Computed values

DFT (r2SCAN) predicts that an O atom (bonded to 4 In; 2.59 Å from the defect) at interstitial H (charge -1; as a hydroxyl; nearest metals In at 2.5 Å, In at 2.6 Å, In at 2.7 Å, In at 2.9 Å and In at 3.0 Å) in amorphous In2O3 (remark: not checked against measurements; a learned potential made the glass; it may ionize in a larger cell; metals trap two of the electrons, and in HSE06 such forms are almost never as stable as charge +1; without the cell's charged background, about 0.2 eV higher per unit of positive charge; with the core hole its sign may differ) has an initial-state contribution to the O 1s binding energy shift from the average over O atoms in the defect-free film of -0.31 eV and an O 1s BE shift (initial state only, same atom, defective minus pristine) of -0.05 eV.

DFT (r2SCAN) predicts that an O atom (bonded to 2 In and 2 Zn; 3.33 Å from the defect) at an O vacancy holding one H (charge +1; as H on metal; the missing O was bonded to 4 In; nearest metals In at 2.1 Å, In at 2.1 Å, In at 2.5 Å, In at 2.9 Å and Zn at 3.7 Å) in amorphous 10:1:1 indium-gallium-zinc oxide (remark: not checked against measurements; a learned potential made the glass; without the cell's charged background, about 0.2 eV higher per unit of positive charge; with the core hole its sign may differ) has an initial-state contribution to the O 1s binding energy shift from the average over O atoms in the defect-free film of 0.03 eV and an O 1s BE shift (initial state only, same atom, defective minus pristine) of 0.05 eV.

DFT (r2SCAN) gives an O atom (bonded to 2 In and 2 Ga; 3.41 Å from the defect) at interstitial H (charge +1; as a hydroxyl; nearest metals Ga at 2.5 Å, In at 2.6 Å, Ga at 2.6 Å, In at 2.7 Å and In at 2.9 Å) in amorphous In-Ga mixed oxide with a molar In-to-Ga ratio of 1:2 (remark: not checked against measurements; a learned potential made the glass; without the cell's charged background, about 0.2 eV higher per unit of positive charge; with the core hole its sign may differ) an initial-state contribution to the O 1s binding energy shift from the average over O atoms in the defect-free film of 0.64 eV and an O 1s BE shift (initial state only, same atom, defective minus pristine) of 0.28 eV.

DFT (r2SCAN) gives an O atom (bonded to 1 In and 4 Zn; 2.87 Å from the defect) at interstitial H (charge +1; as a hydroxyl; nearest metals Zn at 2.2 Å, Zn at 2.3 Å, Zn at 2.5 Å, Zn at 2.8 Å and Zn at 2.9 Å) in amorphous In-Zn mixed oxide with a molar In-to-Zn ratio of 1:5 (remark: not checked against measurements; a learned potential made the glass; without the cell's charged background, about 0.2 eV higher per unit of positive charge; with the core hole its sign may differ) an initial-state contribution to the O 1s binding energy shift from the average over O atoms in the defect-free film of -0.57 eV and an O 1s BE shift (initial state only, same atom, defective minus pristine) of 0.11 eV.

DFT (r2SCAN) predicts that an O atom (bonded to 1 In, 1 Ga and 1 Zn; 3.04 Å from the defect) at interstitial H (charge -1; as H on metal; nearest metals Ga at 1.7 Å, Zn at 1.7 Å, Zn at 2.7 Å, Ga at 3.3 Å and Ga at 3.3 Å) in amorphous InGaZnO4 (remark: not checked against measurements; a learned potential made the glass; usually not the lowest form at this charge; includes a lasting rearrangement of the glass; without the cell's charged background, about 0.2 eV higher per unit of positive charge; with the core hole its sign may differ) has an initial-state contribution to the O 1s binding energy shift from the average over O atoms in the defect-free film of -0.57 eV and an O 1s BE shift (initial state only, same atom, defective minus pristine) of -0.08 eV.

DFT (r2SCAN) gives an O atom (bonded to 1 Ga and 2 Zn; 3.81 Å from the defect) at an O vacancy holding one H (charge -1; as H on metal; the missing O was bonded to 2 In and 1 Ga; nearest metals Ga at 1.7 Å, In at 1.8 Å, In at 2.2 Å, Ga at 3.1 Å and Ga at 3.4 Å) in amorphous In-Ga-Zn oxide (In:Ga:Zn = 3:2:1) (remark: not checked against measurements; a learned potential made the glass; it may ionize in a larger cell; metals trap two of the electrons, and in HSE06 such forms are almost never as stable as charge +1; without the cell's charged background, about 0.2 eV higher per unit of positive charge; with the core hole its sign may differ) an initial-state contribution to the O 1s binding energy shift from the average over O atoms in the defect-free film of -0.35 eV and an O 1s BE shift (initial state only, same atom, defective minus pristine) of -0.15 eV.

DFT (r2SCAN) predicts that an O atom (bonded to 3 In; 2.24 Å from the defect) at an O vacancy (charge +2; the missing O was bonded to 3 In; nearest metals In at 2.5 Å, In at 2.6 Å, In at 2.6 Å, In at 3.4 Å and In at 3.4 Å) in amorphous In-Zn mixed oxide with a molar In-to-Zn ratio of 5:1 (remark: not checked against measurements; a learned potential made the glass; without the cell's charged background, about 0.2 eV higher per unit of positive charge; with the core hole its sign may differ) has an initial-state contribution to the O 1s binding energy shift from the average over O atoms in the defect-free film of 0.32 eV and an O 1s BE shift (initial state only, same atom, defective minus pristine) of 0.49 eV.

DFT (r2SCAN) gives an O atom (bonded to 2 Ga and 1 Zn; 3.61 Å from the defect) at interstitial H (charge -1; as H on metal; nearest metals Zn at 1.6 Å, Zn at 1.8 Å, Ga at 2.8 Å, Zn at 2.9 Å and Zn at 2.9 Å) in amorphous Ga-Zn mixed oxide with a molar Ga-to-Zn ratio of 1:1 (remark: not checked against measurements; a learned potential made the glass; usually not the lowest form at this charge; without the cell's charged background, about 0.2 eV higher per unit of positive charge; with the core hole its sign may differ) an initial-state contribution to the O 1s binding energy shift from the average over O atoms in the defect-free film of -0.57 eV and an O 1s BE shift (initial state only, same atom, defective minus pristine) of -0.05 eV.